formula & symmetry & case & functional & remark & result \\
\hline
NbRhSi & Pnma & electrons & r²SCAN + spin-orbit coupling & The undoped crystal's own electrons and holes change the coefficient by 10 μV/K or more up to 10²¹ per cm³ at 300 K, up to 10²¹ at 600 K and up to 10²¹ at 900 K, and the second set's often at heavier doping and lower temperature too. Those values, of which some even have their sign reversed, hang on the overlap, and on giving electrons and holes the same relaxation time. HSE06 gives these bands no gap & Seebeck coefficient α for a doping density of 1e+18/cm³ at 900 K 6 μV/K; Seebeck coefficient α for a doping density of 1e+19/cm³ at 900 K 6 μV/K; Seebeck coefficient α for a doping density of 1e+20/cm³ at 900 K 4 μV/K; Seebeck coefficient α for a doping density of 1e+21/cm³ at 900 K -11 μV/K \\
MoGa$_{2}$O$_{6}$ & P4$_{2}$/mnm & electrons in the conduction band & HSE06 + spin-orbit coupling & - & Seebeck coefficient α for a doping density of 1e+18/cm³ at 900 K -619 μV/K; Seebeck coefficient α for a doping density of 1e+19/cm³ at 900 K -421 μV/K; Seebeck coefficient α for a doping density of 1e+20/cm³ at 900 K -231 μV/K; Seebeck coefficient α for a doping density of 1e+21/cm³ at 900 K -87 μV/K \\
NbSeBr$_{3}$ & P2/c & electrons in the conduction band & r²SCAN + spin-orbit coupling & The undoped crystal's own electrons and holes change the coefficient by 10 μV/K or more up to 10¹⁹ per cm³ at 900 K, and the second set's often at heavier doping and lower temperature too. Those values hang on the gap, and on giving electrons and holes the same relaxation time. r2SCAN usually makes a gap too narrow. HSE06 gives these bands a gap of 1.68 eV & Seebeck coefficient α for a doping density of 1e+18/cm³ at 900 K -327 μV/K; Seebeck coefficient α for a doping density of 1e+19/cm³ at 900 K -513 μV/K; Seebeck coefficient α for a doping density of 1e+20/cm³ at 900 K -334 μV/K; Seebeck coefficient α for a doping density of 1e+21/cm³ at 900 K -140 μV/K \\
gold(III) phosphate (AuPO$_{4}$) & C2/c & holes in the valence band & HSE06 + spin-orbit coupling & - & Seebeck coefficient α for a doping density of 1e+18/cm³ at 900 K 834 μV/K; Seebeck coefficient α for a doping density of 1e+19/cm³ at 900 K 636 μV/K; Seebeck coefficient α for a doping density of 1e+20/cm³ at 900 K 437 μV/K; Seebeck coefficient α for a doping density of 1e+21/cm³ at 900 K 236 μV/K \\
GaCdAsS & R3m & holes in the valence band & HSE06 + spin-orbit coupling & - & Seebeck coefficient α for a doping density of 1e+18/cm³ at 900 K 599 μV/K; Seebeck coefficient α for a doping density of 1e+19/cm³ at 900 K 404 μV/K; Seebeck coefficient α for a doping density of 1e+20/cm³ at 900 K 228 μV/K; Seebeck coefficient α for a doping density of 1e+21/cm³ at 900 K 92 μV/K \\
LaAg2BiS4 & P2/m & electrons & HSE06 + spin-orbit coupling & - & Seebeck coefficient α for a doping density of 1e+18/cm³ at 900 K -584 μV/K; Seebeck coefficient α for a doping density of 1e+19/cm³ at 900 K -419 μV/K; Seebeck coefficient α for a doping density of 1e+20/cm³ at 900 K -229 μV/K; Seebeck coefficient α for a doping density of 1e+21/cm³ at 900 K -72 μV/K \\
clinopyroxene MgGeO3 & C2/c & holes & r²SCAN + spin-orbit coupling & - & Seebeck coefficient α for a doping density of 1e+18/cm³ at 900 K 792 μV/K; Seebeck coefficient α for a doping density of 1e+19/cm³ at 900 K 593 μV/K; Seebeck coefficient α for a doping density of 1e+20/cm³ at 900 K 395 μV/K; Seebeck coefficient α for a doping density of 1e+21/cm³ at 900 K 199 μV/K \\
Al$_{2}$HgSe$_{4}$ & Fd$\bar{3}$m & electrons in the conduction band & HSE06 + spin-orbit coupling & - & Seebeck coefficient α for a doping density of 1e+18/cm³ at 900 K -328 μV/K; Seebeck coefficient α for a doping density of 1e+19/cm³ at 900 K -155 μV/K \\
InCuTeS & Cc & electrons in the conduction band & r²SCAN + spin-orbit coupling & The undoped crystal's own electrons and holes change the coefficient by 10 μV/K or more up to 10¹⁸ per cm³ at 600 K and up to 10¹⁸ at 900 K, and the second set's often at heavier doping and lower temperature too. Those values hang on the gap, and on giving electrons and holes the same relaxation time. r2SCAN usually makes a gap too narrow. HSE06 gives these bands a gap of 1.00 eV & Seebeck coefficient α for a doping density of 1e+18/cm³ at 900 K -204 μV/K; Seebeck coefficient α for a doping density of 1e+19/cm³ at 900 K -179 μV/K; Seebeck coefficient α for a doping density of 1e+20/cm³ at 900 K -106 μV/K \\
W$_{2}$Ta$_{2}$O$_{11}$ & R$\bar{3}$m & electrons in the conduction band & r²SCAN + spin-orbit coupling & - & Seebeck coefficient α for a doping density of 1e+18/cm³ at 900 K -641 μV/K; Seebeck coefficient α for a doping density of 1e+19/cm³ at 900 K -444 μV/K; Seebeck coefficient α for a doping density of 1e+20/cm³ at 900 K -256 μV/K; Seebeck coefficient α for a doping density of 1e+21/cm³ at 900 K -126 μV/K \\
α-tellurium(IV) oxide & - & electrons in the conduction band & HSE06 + spin-orbit coupling & - & Seebeck coefficient α for a doping density of 1e+18/cm³ at 900 K -771 μV/K; Seebeck coefficient α for a doping density of 1e+19/cm³ at 900 K -573 μV/K; Seebeck coefficient α for a doping density of 1e+20/cm³ at 900 K -374 μV/K; Seebeck coefficient α for a doping density of 1e+21/cm³ at 900 K -179 μV/K \\
Al$_{2}$Te$_{5}$ & C2/m & holes in the valence band & r²SCAN + spin-orbit coupling & The undoped crystal's own electrons and holes change the coefficient by 10 μV/K or more up to 10¹⁸ per cm³ at 900 K, and the second set's often at heavier doping and lower temperature too. Those values hang on the gap, and on giving electrons and holes the same relaxation time. r2SCAN usually makes a gap too narrow. HSE06 gives these bands a gap of 1.38 eV & Seebeck coefficient α for a doping density of 1e+18/cm³ at 900 K 670 μV/K; Seebeck coefficient α for a doping density of 1e+19/cm³ at 900 K 505 μV/K; Seebeck coefficient α for a doping density of 1e+20/cm³ at 900 K 310 μV/K; Seebeck coefficient α for a doping density of 1e+21/cm³ at 900 K 128 μV/K \\
AgTeO3 & P21/m & electrons & r²SCAN + spin-orbit coupling & - & Seebeck coefficient α for a doping density of 1e+18/cm³ at 900 K -696 μV/K; Seebeck coefficient α for a doping density of 1e+19/cm³ at 900 K -498 μV/K; Seebeck coefficient α for a doping density of 1e+20/cm³ at 900 K -300 μV/K; Seebeck coefficient α for a doping density of 1e+21/cm³ at 900 K -110 μV/K \\
Ag$_{3}$K$_{3}$As$_{2}$ & R$\bar{3}$m & electrons in the conduction band & r²SCAN + spin-orbit coupling & - & Seebeck coefficient α for a doping density of 1e+18/cm³ at 900 K -591 μV/K; Seebeck coefficient α for a doping density of 1e+19/cm³ at 900 K -397 μV/K; Seebeck coefficient α for a doping density of 1e+20/cm³ at 900 K -225 μV/K; Seebeck coefficient α for a doping density of 1e+21/cm³ at 900 K -98 μV/K \\
C$_{10}$H$_{12}$CdN$_{4}$O$_{4}$ & P$\bar{1}$ & electrons in the conduction band & r²SCAN + spin-orbit coupling & - & Seebeck coefficient α for a doping density of 1e+18/cm³ at 900 K -749 μV/K; Seebeck coefficient α for a doping density of 1e+19/cm³ at 900 K -550 μV/K; Seebeck coefficient α for a doping density of 1e+20/cm³ at 900 K -352 μV/K; Seebeck coefficient α for a doping density of 1e+21/cm³ at 900 K -149 μV/K \\
Mg$_{3}$CaO$_{4}$ & Pmmm & holes in the valence band & HSE06 + spin-orbit coupling & - & Seebeck coefficient α for a doping density of 1e+18/cm³ at 900 K 805 μV/K; Seebeck coefficient α for a doping density of 1e+19/cm³ at 900 K 607 μV/K; Seebeck coefficient α for a doping density of 1e+20/cm³ at 900 K 410 μV/K; Seebeck coefficient α for a doping density of 1e+21/cm³ at 900 K 225 μV/K \\
fergusonite lutetium orthoniobate & C2/c & electrons in the conduction band & HSE06 + spin-orbit coupling & - & Seebeck coefficient α for a doping density of 1e+18/cm³ at 900 K -832 μV/K; Seebeck coefficient α for a doping density of 1e+19/cm³ at 900 K -634 μV/K; Seebeck coefficient α for a doping density of 1e+20/cm³ at 900 K -436 μV/K; Seebeck coefficient α for a doping density of 1e+21/cm³ at 900 K -240 μV/K \\
X1-lanthanum monosilicate & - & electrons in the conduction band & r²SCAN + spin-orbit coupling & - & Seebeck coefficient α for a doping density of 1e+18/cm³ at 900 K -794 μV/K; Seebeck coefficient α for a doping density of 1e+19/cm³ at 900 K -595 μV/K; Seebeck coefficient α for a doping density of 1e+20/cm³ at 900 K -398 μV/K; Seebeck coefficient α for a doping density of 1e+21/cm³ at 900 K -203 μV/K \\
CsAuNH$_{3}$ & C2/c & electrons in the conduction band & HSE06 + spin-orbit coupling & - & Seebeck coefficient α for a doping density of 1e+18/cm³ at 900 K -618 μV/K; Seebeck coefficient α for a doping density of 1e+19/cm³ at 900 K -470 μV/K; Seebeck coefficient α for a doping density of 1e+20/cm³ at 900 K -275 μV/K; Seebeck coefficient α for a doping density of 1e+21/cm³ at 900 K -102 μV/K \\
A-type promethium sesquioxide & - & holes in the valence band & HSE & - & Seebeck coefficient α for a doping density of 1e+18/cm³ at 900 K 864 μV/K; Seebeck coefficient α for a doping density of 1e+19/cm³ at 900 K 666 μV/K; Seebeck coefficient α for a doping density of 1e+20/cm³ at 900 K 469 μV/K; Seebeck coefficient α for a doping density of 1e+21/cm³ at 900 K 281 μV/K \\
SiC & P3m1 & electrons & HSE06 + spin-orbit coupling & - & Seebeck coefficient α for a doping density of 1e+18/cm³ at 900 K -620 μV/K; Seebeck coefficient α for a doping density of 1e+19/cm³ at 900 K -422 μV/K; Seebeck coefficient α for a doping density of 1e+20/cm³ at 900 K -230 μV/K; Seebeck coefficient α for a doping density of 1e+21/cm³ at 900 K -67 μV/K \\
frankdicksonite (barium difluoride) & - & electrons in the conduction band & HSE06 + spin-orbit coupling & - & Seebeck coefficient α for a doping density of 1e+18/cm³ at 900 K -556 μV/K; Seebeck coefficient α for a doping density of 1e+19/cm³ at 900 K -360 μV/K; Seebeck coefficient α for a doping density of 1e+20/cm³ at 900 K -181 μV/K; Seebeck coefficient α for a doping density of 1e+21/cm³ at 900 K -112 μV/K \\
monoclinic Y2O3 & C2/m & electrons & HSE06 + spin-orbit coupling & - & Seebeck coefficient α for a doping density of 1e+18/cm³ at 900 K -668 μV/K; Seebeck coefficient α for a doping density of 1e+19/cm³ at 900 K -470 μV/K; Seebeck coefficient α for a doping density of 1e+20/cm³ at 900 K -277 μV/K; Seebeck coefficient α for a doping density of 1e+21/cm³ at 900 K -116 μV/K \\
double perovskite CaBa$_{2}$TeO$_{6}$ & - & holes in the valence band & r²SCAN + spin-orbit coupling & - & Seebeck coefficient α for a doping density of 1e+18/cm³ at 900 K 857 μV/K; Seebeck coefficient α for a doping density of 1e+19/cm³ at 900 K 658 μV/K; Seebeck coefficient α for a doping density of 1e+20/cm³ at 900 K 460 μV/K; Seebeck coefficient α for a doping density of 1e+21/cm³ at 900 K 261 μV/K \\